First-principles data

Calculations on the reaction Ta(NH2)Cl* → Ta(HCl)(NH)* on N-terminated ε-TaN(10-11) with r2SCAN+rVV10//rev-vdW-DF2 (remark: the same calculation in rev-vdW-DF2 missed its lab check) yield an Ea from the adsorbed reactant of 3.22 eV.
Calculations on the reaction CH2NC* → CHNC* + H* on Mo(111) with rev-vdW-DF2 (remark: this method missed its lab check) yield an Ea from the adsorbed reactant of 0.39 eV.
With r2SCAN+rVV10//rev-vdW-DF2, we obtain for the reaction cyclo[CH(SiI2)CHCHCHCH]* → (Cp)* + SiI2* on Si-terminated PtSi(011) (axes b < a < c) (remark: the same calculation in rev-vdW-DF2 missed its lab check) an Ea from the adsorbed reactant of 1.28 eV.
With RPBE//rev-vdW-DF2, we obtain for the dissociation of adsorbed CHCNH2 into adsorbed CCNH2 and H on the Ni/Si-terminated NiSi(111) surface an Ea from the adsorbed reactant of 2.00 eV and an energy of the activated complex relative to the reactant in the gas phase of -0.48 eV.
Calculations on *RhCl(PF3)2 → *Rh(PF3)2 + *Cl on Rh(111) predosed with chlorine to 6.4 atoms nm⁻² (1.57 nm² surface supercell) with r2SCAN+rVV10//rev-vdW-DF2 (remark: the same calculation in rev-vdW-DF2 missed its lab check on clean surfaces' barriers; the slab's lower magnetic state isn't used) yield an Ea from the adsorbed reactant of 0.47 eV and a change in apparent activation energy relative to the clean surface, both measured from the gas phase of 1.99 eV.
Calculations on the reaction Sc(cyclo[CCHCHCHCH])(Me-amd)(Cp)* → Sc(Me-amd)(Cp)* + cyclo[CCHCHCHCH]* on Al/Sc-terminated Al3Sc(111) (Me-amd: N,N'-dimethylacetamidinate) with RPBE//rev-vdW-DF2 yield an Ea from the adsorbed reactant of 0.48 eV.
Calculations on the reaction CoCp(CO)2* → CoCp(CO)* + CO* on Co(0001) with RPBE//rev-vdW-DF2 yield an Ea from the adsorbed reactant of 0.12 eV and an energy of the activated complex relative to the reactant in the gas phase of -0.35 eV.
With optB88-vdW//rev-vdW-DF2, we obtain for the dissociation of adsorbed AlH(CH3) into adsorbed Al(CH3) and H on the Al/Ni-terminated NiAl(110) surface (remark: the same calculation in rev-vdW-DF2 missed its lab check) an Ea from the adsorbed reactant of 0.10 eV.
With rev-vdW-DF2, we obtain for the reaction AlH2(N(CH3)3)* → AlH2* + N(CH3)3* on Al-terminated θ-CuAl2(001) (remark: this method missed its lab check) an Ea from the adsorbed reactant of 0.79 eV.
With rev-vdW-DF2, we obtain for CCC(C)CCHCO* dissociation into CHCC(C)CC* and CO* on Ru(10-11) (remark: this method missed its lab check) an Ea from the adsorbed reactant of 0.67 eV.
Calculations on the dissociation of adsorbed COOH into adsorbed CO2 and H on the Al/Co-terminated CoAl(110) surface with rev-vdW-DF2 (remark: this method missed its lab check) yield an Ea from the adsorbed reactant of 1.05 eV.
With r2SCAN+rVV10//rev-vdW-DF2, we obtain for the reaction CH3CC* → CH2CC* + H* on Si-terminated IrSi(011) (axes b < a < c) (remark: the same calculation in rev-vdW-DF2 missed its lab check) an Ea from the adsorbed reactant of 1.53 eV.
Calculations on SiCl2CH3* → CH3* + SiCl2* on Si-terminated NbSi2(10-12) with r2SCAN+rVV10//rev-vdW-DF2 (remark: the same calculation in rev-vdW-DF2 missed its lab check) yield an Ea from the adsorbed reactant of 1.03 eV.
Calculations on the fragmentation of surface-bound CHCHCHCCCH into surface-bound CHCHCHCC and CH on the silicon-terminated (10-11) face of MoSi2 in its hexagonal form with rev-vdW-DF2 (remark: this method missed its lab check) yield an Ea from the adsorbed reactant of 1.53 eV.
Calculations on Ir(CH2CHCH2)3* → Ir(CH2CHCH2)2(CH2CHCH)* + H* on Ir(211) with rev-vdW-DF2 (remark: this method missed its lab check) yield an Ea from the adsorbed reactant of 0.16 eV and an energy of the activated complex relative to the reactant in the gas phase of -5.35 eV.
With optB88-vdW//rev-vdW-DF2, we obtain for AlH(CH3)Cl* → AlHCl* + CH3* on Al-terminated RuAl(100) (remark: the same calculation in rev-vdW-DF2 missed its lab check) an Ea from the adsorbed reactant of 1.22 eV and an energy of the activated complex relative to the reactant in the gas phase of -1.08 eV.
Calculations on CH3CHI* → CH3CH* + I* on Cu(111) with optB88-vdW//rev-vdW-DF2 (remark: the same calculation in rev-vdW-DF2 missed its lab check) yield an Ea from the adsorbed reactant of 0.12 eV.
Calculations on *SiCl4 → *SiCl3 + *Cl on C54-TiSi2(111) (Si-terminated) with r2SCAN+rVV10//rev-vdW-DF2 (remark: the same calculation in rev-vdW-DF2 missed its lab check) yield an Ea from the adsorbed reactant of 0.75 eV and an energy of the activated complex relative to the reactant in the gas phase of 0.36 eV.
With RPBE//rev-vdW-DF2, we obtain for the CH2N(a) → CH2(a) + N(a) step on the TiN(100) slab with a terminating layer of N and Ti atoms (remark: a much lower path may exist) an Ea from the adsorbed reactant of 2.99 eV.
With rev-vdW-DF2, we obtain for the reaction RhCl(CO)* → Rh(CO)* + Cl* on Si-terminated MnP-type RhSi(011) (axes b < a < c) (remark: this method missed its lab check) an Ea from the adsorbed reactant of 0.35 eV.
Calculations on ligand loss from Al(CH3CH(CH2)CH3)2Br* to give Al(CH3CH(CH2)CH3)Br* and CH3CH(CH2)CH3* on aluminum-terminated γ-TiAl(110) with r2SCAN+rVV10//rev-vdW-DF2 (remark: the same calculation in rev-vdW-DF2 missed its lab check; the slab's lower magnetic state isn't used) yield an Ea from the adsorbed reactant of 0.11 eV and an energy of the activated complex relative to the reactant in the gas phase of -1.57 eV.
With optB88-vdW//rev-vdW-DF2, we obtain for CH3NH2* → CH3* + NH2* on Si-terminated TaSi2(10-12) (remark: the same calculation in rev-vdW-DF2 missed its lab check) an Ea from the adsorbed reactant of 1.66 eV and an energy of the activated complex relative to the reactant in the gas phase of 0.62 eV.
Calculations on Mo(N(CH3)2)3* → Mo(N(CH3)2)2* + N(CH3)2* on the Si-terminated Mo3Si(110) surface with optB88-vdW//rev-vdW-DF2 (remark: the same calculation in rev-vdW-DF2 missed its lab check) yield an Ea from the adsorbed reactant of 0.50 eV.
With r2SCAN+rVV10//rev-vdW-DF2, we obtain for the reaction Si2* → 2 Si* on Al/Ir-terminated IrAl(110) (remark: the same calculation in rev-vdW-DF2 missed its lab check; the saddle is mainly another motion than the bond's breaking) an Ea from the adsorbed reactant of 0.14 eV.
Calculations on SiCH3* → CH3* + Si* on W(110) with rev-vdW-DF2 (remark: this method missed its lab check) yield an Ea from the adsorbed reactant of 1.18 eV.
Calculations on the reaction Ti(CH3)2Cp2* → Ti(CH3)2(Cp)* + (Cp)* on Al-terminated Al3Ti(110) with optB88-vdW//rev-vdW-DF2 (remark: the same calculation in rev-vdW-DF2 missed its lab check; it probably has a faster way to split; only an estimate, as no saddle converged) yield an Ea from the adsorbed reactant of 1.93 eV and an energy of the activated complex relative to the reactant in the gas phase of 1.18 eV.
Calculations on the dissociation of adsorbed HfNBr2 into adsorbed HfBr2 and N on Hf/N-terminated HfN(100) with RPBE//rev-vdW-DF2 (remark: the program warned about an electronic state) yield an Ea from the adsorbed reactant of 3.15 eV.
With rev-vdW-DF2, we obtain for the reaction CH2NH* → CH2N* + H* on Si-terminated tetragonal WSi2(112) (remark: this method missed its lab check) an Ea from the adsorbed reactant of 1.19 eV and an energy of the activated complex relative to the reactant in the gas phase of -0.65 eV.